zinc-blende GaSb (space group F-43m), +1% biaxial strain in the (001) plane
functional: r2SCAN+D4
strain energy E_s: 1.547 meV atom⁻¹
average in-plane stress (σ_xx + σ_yy)/2 (tensile > 0): 0.868 GPa

Mg3ZnSe4 (space group Amm2), +2% biaxial strain in the (010) plane
functional: optPBE-vdW
strain energy E_s: 4.689 meV atom⁻¹
average in-plane stress (σ_xx + σ_yy)/2 (tensile > 0): 1.385 GPa

MgZn4Se5 (space group I-4m2, #119), (001) plane strained biaxially by -4.5%
functional: DFT (PBEsol)
strain energy E_s: 23.10 meV atom⁻¹
average in-plane stress (σ_xx + σ_yy)/2 (tensile > 0): -3.734 GPa

antiperovskite Ca3SnO (space group Pm-3m), +1.5% biaxial strain in the (110) plane
functional: optPBE-vdW
strain energy E_s: 3.798 meV atom⁻¹
average in-plane stress (σ_xx + σ_yy)/2 (tensile > 0): 1.886 GPa

Ba2CdB2O6 (space group C2/m, #12), +2% uniaxial deformation along [010]
functional: PET-OMat-S (machine-learned potential)
strain energy E_s: 2.572 meV atom⁻¹
uniaxial normal stress (compression negative): 2.836 GPa

Cs3H2F (space group Immm, #71), biaxially strained by +1.5% in the (001) plane, cell otherwise fixed
functional: r2SCAN meta-GGA
strain energy E_s: 1.318 meV atom⁻¹
average in-plane stress (σ_xx + σ_yy)/2 (tensile > 0): 0.450 GPa

In2Ga3NAs4 (space group R3m, #160), (0001) plane strained biaxially by +3%
functional: SOGGA
strain energy E_s: 16.94 meV atom⁻¹
average in-plane stress (σ_xx + σ_yy)/2 (tensile > 0): 3.970 GPa

Co2NiGe2 (space group R3m, #160), uniaxial ε_[11-20] = +1.6%, ε_⊥ = 0
functional: SevenNet-l3i5 (machine-learned potential)
strain energy E_s: 2.427 meV atom⁻¹
uniaxial normal stress (compression negative): 3.924 GPa

K2HOCl (space group P21/m), +2% uniaxial strain along [001], other dimensions held
functional: DFT (PBEsol)
strain energy E_s: 0.990 meV atom⁻¹
uniaxial normal stress (compression negative): 0.760 GPa

scrutinyite (PbO2), +0.5% uniaxial deformation along [100]
functional: vdW-DF3-opt2
strain energy E_s: 0.086 meV atom⁻¹
uniaxial normal stress (compression negative): 0.419 GPa

In4Ga2As3Sb3 (space group P3m1), +1% uniaxial strain along [1-100]
functional: r2SCAN meta-GGA
strain energy E_s: 0.653 meV atom⁻¹
uniaxial normal stress (compression negative): 0.695 GPa

wurtzite MgSe (space group P6_3mc, #186), (11-20) plane strained biaxially by +3.6%
functional: PET-OMat-S (machine-learned potential)
strain energy E_s: 15.10 meV atom⁻¹
average in-plane stress (σ_xx + σ_yy)/2 (tensile > 0): 2.506 GPa

Mg2Cd3SeTe4 (space group R3m, #160), (10-10) plane strained biaxially by +1.6%
functional: PET-MAD-S 1.6 (machine-learned potential)
strain energy E_s: 3.150 meV atom⁻¹
average in-plane stress (σ_xx + σ_yy)/2 (tensile > 0): 0.927 GPa

MoN2 (space group P6_3/mmc, #194), -1.2% uniaxial deformation along [11-20]
functional: PET-OMAD-S (machine-learned potential)
strain energy E_s: 1.688 meV atom⁻¹
uniaxial normal stress (compression negative): -4.858 GPa

Na2CdSTe (space group P3m1), +3.38% shear strain between [1-100] and [0001]
functional: rVV10
strain energy E_s: 1.342 meV atom⁻¹
shear stress σ_s: 0.478 GPa

Mg2AgZn2Hg (space group C2/m, #12), (001) plane strained biaxially by +2.25%
functional: PET-OMat-S (machine-learned potential)
strain energy E_s: 5.219 meV atom⁻¹
average in-plane stress (σ_xx + σ_yy)/2 (tensile > 0): 1.823 GPa